Computed values

At the r2SCAN+U level, CuCdO2 in No. 13 (remark: the magnetic order is undecided) shows a maximum magnetic moment on an individual atom of 0.67 μB, a volume magnetization μ0M of 0.08 T and a FM stabilisation energy against the most favourable competing order of -20 meV per magnetic atom. At the r2SCAN level, GdIn3O6 in No. 13 (remark: the magnetic order is undecided) shows a maximum magnetic moment on an individual atom of 6.84 μB, a volume magnetization μ0M of 0.00 T and a FM stabilisation energy against the most favourable competing order of -2 meV per magnetic atom. At the r2SCAN level, Fe4CoB3 in No. 42 shows a maximum magnetic moment on an individual atom of 2.46 μB, a volume magnetization μ0M of 1.75 T, an unsigned degree of spin polarisation at EF of 29 % and a FM stabilisation energy against the most favourable competing order of 63 meV per magnetic atom. According to r2SCAN+U, Co3AuO6 in No. 14 has a maximum magnetic moment on an individual atom of 1.87 μB, a volume magnetization μ0M of 0.46 T and a FM stabilisation energy against the most favourable competing order of 10 meV per magnetic atom. At the r2SCAN level, Fe3Ni in P63/mmc shows a maximum magnetic moment on an individual atom of 2.97 μB, a volume magnetization μ0M of 2.32 T, an unsigned degree of spin polarisation at EF of 66 % and a FM stabilisation energy against the most favourable competing order of 102 meV per magnetic atom. At the r2SCAN+rVV10 level, Y2Mn2Te5 in No. 71 shows a maximum magnetic moment on an individual atom of 4.17 μB, a volume magnetization μ0M of 0.00 T and a FM stabilisation energy against the most favourable competing order of -214 meV per magnetic atom. At the r2SCAN+rVV10 level, GeV3OS4 in No. 2 shows a maximum magnetic moment on an individual atom of 1.79 μB, a volume magnetization μ0M of 0.14 T, an unsigned degree of spin polarisation at EF of 20 % and a FM stabilisation energy against the most favourable competing order of -72 meV per magnetic atom. At the r2SCAN+U level, CaFeVO4 in No. 14 shows a maximum magnetic moment on an individual atom of 3.97 μB, a volume magnetization μ0M of 0.00 T and a FM stabilisation energy against the most favourable competing order of -60 meV per magnetic atom. At the HSE06 level, BaSr2Tc3O9 in No. 194 shows a maximum magnetic moment on an individual atom of 1.57 μB and a volume magnetization μ0M of 0.00 T. At the r2SCAN level, TlCu3Ti2S5 in No. 187 (remark: the magnetic order is undecided) shows a maximum magnetic moment on an individual atom of 0.85 μB, a volume magnetization μ0M of 0.13 T, an unsigned degree of spin polarisation at EF of 58 % and a FM stabilisation energy against the most favourable competing order of 1 meV per magnetic atom. According to OFR2, FeGe2 in No. 140 has a maximum magnetic moment on an individual atom of 1.59 μB, a volume magnetization μ0M of 0.00 T, an unsigned degree of spin polarisation at EF of 0.00 % and a FM stabilisation energy against the most favourable competing order of -27 meV per magnetic atom. In the lab, it shows an ordered moment of 1 μB (for Fe, 4.2 K, approximate). According to r2SCAN, ScMnAu4 in No. 123 has a maximum magnetic moment on an individual atom of 4.21 μB, a volume magnetization μ0M of 0.00 T, an unsigned degree of spin polarisation at EF of 0.00 % and a FM stabilisation energy against the most favourable competing order of -13 meV per magnetic atom.